compound  case  theory  remark  result
low-density amorphous InGaZnO4 (4.75 g/cm³)  In atom (neighbours O at 2.08, 2.10, 2.11 and 2.38 Å; nearest metal Ga at 3.04 Å; 1.92 Å from the defect) at an O vacancy (charge +1; the missing O was bonded to 1 In and 1 Ga; nearest metals Ga at 1.9 Å, In at 1.9 Å, In at 3.2 Å, Zn at 3.5 Å and Zn at 3.9 Å)  LAK on r2SCAN geometries  a learned potential made the glass; this form is never the stable one in HSE06  s-orbital spin population in the atom's PAW sphere 0.054 electrons; spin-up minus spin-down p occupancy of the atom's PAW sphere 0.071 electrons; l = 2 spin population in the atom's PAW augmentation sphere 0.005 electrons
In-Ga-Zn oxide (amorphous, 2:3:1 metal atomic ratio)  Ga atom (neighbours O at 1.84, 1.84 and 1.94 Å; nearest metal Ga at 3.14 Å; 1.8 Å from the defect) with the most spin in its sphere at an O vacancy (charge +1; the missing O was bonded to 2 In and 1 Ga; nearest metals Ga at 1.8 Å, In at 2.5 Å, In at 2.5 Å, Zn at 2.9 Å and Ga at 3.0 Å)  DFT (r2SCAN)  a learned potential made the glass; it may ionize in a larger cell; this form is never the stable one in HSE06  s-orbital spin population in the atom's PAW sphere 0.131 electrons; spin-up minus spin-down p occupancy of the atom's PAW sphere 0.098 electrons; l = 2 spin population in the atom's PAW augmentation sphere 0.004 electrons
amorphous gallium-zinc oxide (5:1 Ga:Zn)  O atom (neighbours Ga at 1.87 Å (which has 4 O), Ga at 1.90 Å (3 O), Zn at 2.05 Å (4 O), Zn at 2.23 Å (5 O); 3.41 Å from the defect) at an O vacancy (charge +1; the missing O was bonded to 3 Ga; nearest metals Ga at 2.0 Å, Ga at 2.4 Å, Ga at 2.5 Å, Ga at 3.1 Å and Zn at 3.5 Å)  HSE06 on r2SCAN geometries  a learned potential made the glass; this form is never the stable one in HSE06  s-orbital spin population in the atom's PAW sphere 0.010 electrons; spin-up minus spin-down p occupancy of the atom's PAW sphere 0.051 electrons
In-Ga-Zn oxide (amorphous, 5:1:6 metal atomic ratio)  O atom (neighbours Zn at 2.03 Å (which has 4 O), In at 2.12 Å (6 O), Zn at 2.16 Å (5 O), In at 2.20 Å (5 O); H at 2.27 Å; 2.27 Å from the defect) at interstitial H (charge 0; as H on metal; nearest metals Zn at 1.8 Å, Zn at 1.9 Å, In at 2.1 Å, Zn at 2.1 Å and In at 3.2 Å)  HSE06 on r2SCAN geometries  a learned potential made the glass; the structure isn't a minimum in HSE06; this form is never the stable one in HSE06  s-orbital spin population in the atom's PAW sphere 0.005 electrons; spin-up minus spin-down p occupancy of the atom's PAW sphere 0.116 electrons
amorphous gallium-zinc oxide (1:2 Ga:Zn)  Zn atom (neighbours O at 1.96, 1.99, 2.01 and 2.04 Å; nearest metal Zn at 2.69 Å; 4.57 Å from the defect) at an O vacancy (charge +1; the missing O was bonded to 1 Ga and 2 Zn; nearest metals Zn at 1.4 Å, Ga at 1.8 Å, Zn at 3.0 Å, Zn at 3.3 Å and Ga at 3.4 Å)  DFT (r2SCAN)  a learned potential made the glass; this form is never the stable one in HSE06  s-orbital spin population in the atom's PAW sphere 0.005 electrons; spin-up minus spin-down p occupancy of the atom's PAW sphere 0.003 electrons; l = 2 spin population in the atom's PAW augmentation sphere 0.000 electrons
amorphous Ga-Zn oxide (Ga:Zn = 1:1)  Ga atom (neighbours O at 1.81, 1.82, 1.85 and 1.91 Å; nearest metal Zn at 2.97 Å; 4.33 Å from the defect) at an O vacancy (charge +1; the missing O was bonded to 3 Ga; nearest metals Ga at 1.6 Å, Ga at 1.9 Å, Ga at 2.7 Å, Zn at 3.2 Å and Zn at 3.2 Å)  HSE06 on r2SCAN geometries  a learned potential made the glass; this form is never the stable one in HSE06  s-orbital spin population in the atom's PAW sphere 0.001 electrons; spin-up minus spin-down p occupancy of the atom's PAW sphere 0.002 electrons; l = 2 spin population in the atom's PAW augmentation sphere 0.001 electrons
amorphous Ga-Zn oxide (Ga:Zn = 1:5)  O atom (neighbours Ga at 1.85 Å (which has 3 O), Ga at 1.93 Å (5 O), Zn at 2.10 Å (4 O), Zn at 2.20 Å (4 O); 2.34 Å from the defect) at an O vacancy holding one H (charge 0; as H on metal; the missing O was bonded to 1 Ga and 3 Zn; nearest metals Ga at 1.7 Å, Zn at 2.1 Å, Zn at 2.1 Å, Zn at 2.5 Å and Ga at 3.2 Å)  LAK on r2SCAN geometries  a learned potential made the glass; this form is never the stable one in HSE06  s-orbital spin population in the atom's PAW sphere 0.007 electrons; spin-up minus spin-down p occupancy of the atom's PAW sphere 0.069 electrons
In-Ga-Zn oxide (amorphous, 1:4:1 metal atomic ratio)  In atom (neighbours O at 2.13, 2.17, 2.20, 2.23, 2.29 and 2.44 Å; nearest metal Ga at 3.29 Å; 5.29 Å from the defect) at an O vacancy (charge +1; the missing O was bonded to 3 Ga; nearest metals Ga at 1.7 Å, Ga at 2.1 Å, Ga at 2.4 Å, Ga at 3.4 Å and In at 3.6 Å)  DFT (r2SCAN)  a learned potential made the glass; this form is never the stable one in HSE06  s-orbital spin population in the atom's PAW sphere 0.002 electrons; spin-up minus spin-down p occupancy of the atom's PAW sphere 0.001 electrons; l = 2 spin population in the atom's PAW augmentation sphere 0.001 electrons
amorphous In-Zn oxide (In:Zn = 1:5)  Zn atom (neighbours O at 1.86, 1.93, 2.00 and 2.06 Å; nearest metal In at 2.93 Å; 4.37 Å from the defect) at interstitial H (charge 0; as H on metal; nearest metals Zn at 1.7 Å, Zn at 1.7 Å, In at 2.8 Å, Zn at 3.0 Å and In at 3.0 Å)  HSE06 on r2SCAN geometries  a learned potential made the glass; the structure isn't a minimum in HSE06; this form is never the stable one in HSE06  s-orbital spin population in the atom's PAW sphere -0.013 electrons; spin-up minus spin-down p occupancy of the atom's PAW sphere -0.005 electrons; l = 2 spin population in the atom's PAW augmentation sphere 0.061 electrons
In-Ga-Zn oxide (amorphous, 1:2:1 metal atomic ratio)  Ga atom (neighbours O at 1.80, 1.85 and 1.86 Å; nearest metal Zn at 2.81 Å; 1.59 Å from the defect) with the most spin in its sphere at an O vacancy holding one H (charge 0; as H on metal; the missing O was bonded to 2 Ga and 1 Zn; nearest metals Ga at 1.6 Å, Zn at 2.1 Å, Ga at 2.3 Å, Ga at 3.1 Å and Zn at 3.1 Å)  DFT (r2SCAN)  a learned potential made the glass; this form is never the stable one in HSE06  s-orbital spin population in the atom's PAW sphere 0.076 electrons; spin-up minus spin-down p occupancy of the atom's PAW sphere 0.107 electrons; l = 2 spin population in the atom's PAW augmentation sphere 0.012 electrons
amorphous Ga2O3  Ga atom (neighbours O at 1.84, 1.87 and 1.90 Å; nearest metal Ga at 3.07 Å; 1.71 Å from the defect) with the most spin in its sphere at an O vacancy holding one H (charge 0; as H on metal; the missing O was bonded to 3 Ga; nearest metals Ga at 1.7 Å, Ga at 1.9 Å, Ga at 2.5 Å, Ga at 3.3 Å and Ga at 3.3 Å)  LAK on r2SCAN geometries  a learned potential made the glass; this form is never the stable one in HSE06  s-orbital spin population in the atom's PAW sphere 0.208 electrons; spin-up minus spin-down p occupancy of the atom's PAW sphere 0.144 electrons; l = 2 spin population in the atom's PAW augmentation sphere -0.006 electrons
In-Ga-Zn oxide (amorphous, 1:3:6 metal atomic ratio)  O atom (neighbours Ga at 1.84 Å (which has 3 O), Ga at 1.84 Å (4 O), Zn at 1.97 Å (4 O); 3.09 Å from the defect) at an O vacancy (charge +1; the missing O was bonded to 2 Ga and 2 Zn; nearest metals Ga at 1.8 Å, Zn at 1.9 Å, Ga at 2.4 Å, Zn at 2.4 Å and Ga at 3.5 Å)  HSE06 on r2SCAN geometries  a learned potential made the glass; this form is never the stable one in HSE06  s-orbital spin population in the atom's PAW sphere 0.004 electrons; spin-up minus spin-down p occupancy of the atom's PAW sphere 0.067 electrons
In-Ga-Zn oxide (amorphous, 1:3:2 metal atomic ratio)  Ga atom (neighbours O at 1.79, 1.79 and 1.83 Å; nearest metal In at 2.90 Å; 2.42 Å from the defect) at an O vacancy (charge +1; the missing O was bonded to 2 Ga and 1 Zn; nearest metals Zn at 2.0 Å, Ga at 2.3 Å, Ga at 2.4 Å, Ga at 3.0 Å and In at 3.4 Å)  HSE06 on r2SCAN geometries  a learned potential made the glass; this form is never the stable one in HSE06  s-orbital spin population in the atom's PAW sphere 0.041 electrons; spin-up minus spin-down p occupancy of the atom's PAW sphere 0.065 electrons; l = 2 spin population in the atom's PAW augmentation sphere 0.018 electrons